{"compound": "TaLaBa₂O₆", "space_group": "C2/m", "method": "TPSS", "calculated E_gap [eV]": 3.7}